Computed values

DFT-HSE06 run on 1T''-VTe₂ finished: electronic DOS in a window of about ±0.4 eV centered on the Fermi energy = 0.254 states/eV per atom